First-principles data

[r2SCAN+rVV10, from the Fermi surface] Pt2AsSe (P-6m2, hexagonal): average plasma frequency ωp = 6.50 eV
[r2SCAN, from the Fermi surface] Nb3Mo (Fm-3m, cubic): average plasma frequency ωp = 8.55 eV
[r2SCAN+rVV10, from the Fermi surface] α-PdBi2: average plasma frequency ωp = 4.92 eV
[r2SCAN, from the Fermi surface] Mg2Pt2Ga (Immm, orthorhombic): average plasma frequency ωp = 6.74 eV
[r2SCAN+rVV10, from the Fermi surface] Bi4InSe7 (P-3m1): average plasma frequency ωp = 1.52 eV
[r2SCAN, from the Fermi surface] Ag4SbSe5 (I4/m, tetragonal): average plasma frequency ωp = 3.71 eV
[r2SCAN, from the Fermi surface] Au2InGa2 (P63/mmc, hexagonal): average plasma frequency ωp = 6.43 eV
[r2SCAN, from the Fermi surface] Sr4Te3 (R-3m): average plasma frequency ωp = 1.13 eV
[r2SCAN+rVV10, from the Fermi surface] Ta4MoC4 (I4/m, tetragonal): average plasma frequency ωp = 3.97 eV
[r2SCAN+rVV10, from the Fermi surface] SrInBi (P4/nmm, tetragonal): average plasma frequency ωp = 2.95 eV
[r2SCAN, from the Fermi surface] Sc3Se4 (R-3m): average plasma frequency ωp = 2.35 eV
[r2SCAN, from the Fermi surface] Co2Ga3 (P-3m1): average plasma frequency ωp = 4.75 eV
[r2SCAN, from the Fermi surface] Nb2Co3Ge (P63/mmc, hexagonal): average plasma frequency ωp = 3.07 eV
[r2SCAN+rVV10, from the Fermi surface] BiIn2Te3 (P-3m1, trigonal): average plasma frequency ωp = 4.16 eV
[r2SCAN, from the Fermi surface] Sc5Si2Sb2 (Cmce): average plasma frequency ωp = 1.89 eV
[r2SCAN, from the Fermi surface] D022 HfAl3 (I4/mmm): average plasma frequency ωp = 5.03 eV
[r2SCAN, from the Fermi surface] ordered Ti2Ga2.5Al0.5 (P4/m, tetragonal): average plasma frequency ωp = 3.50 eV
[r2SCAN, from the Fermi surface] ZrIrGe (Pnma, orthorhombic): average plasma frequency ωp = 2.90 eV
[r2SCAN+rVV10, from the Fermi surface] Na3Sn4S8 (C2/m): average plasma frequency ωp = 2.84 eV
[r2SCAN, from the Fermi surface] Ti2VPd (P4/mmm, tetragonal): average plasma frequency ωp = 2.93 eV
[r2SCAN, from the Fermi surface] cubic CuTi2S4: average plasma frequency ωp = 2.31 eV
[r2SCAN, from the Fermi surface] TiTa2Mo (F-43m, cubic): average plasma frequency ωp = 7.57 eV
[r2SCAN+rVV10, from the Fermi surface] ZrCoGe2 (P4/nmm, tetragonal): average plasma frequency ωp = 3.97 eV
[r2SCAN, from the Fermi surface] Ni4Zn3Ge (I4/mmm): average plasma frequency ωp = 6.10 eV
[r2SCAN+rVV10, from the Fermi surface] Ba2Cd3Bi4 (Cmce): average plasma frequency ωp = 2.85 eV
[r2SCAN, from the Fermi surface] Lu2AsTe (R-3m, rhombohedral): average plasma frequency ωp = 4.16 eV
[r2SCAN+rVV10, from the Fermi surface] HfTe (P4/nmm, tetragonal): average plasma frequency ωp = 2.61 eV
[r2SCAN, from the Fermi surface] MgB (R-3m, rhombohedral): average plasma frequency ωp = 5.76 eV
[r2SCAN, from the Fermi surface] CaPt2Zn4 (P42/mnm, tetragonal): average plasma frequency ωp = 5.88 eV
[r2SCAN, from the Fermi surface] B2 CoAl: average plasma frequency ωp = 4.28 eV
[r2SCAN, from the Fermi surface] alpha-Pt2Si: average plasma frequency ωp = 7.35 eV
[r2SCAN, from the Fermi surface] MgRhP (P-62m): average plasma frequency ωp = 4.30 eV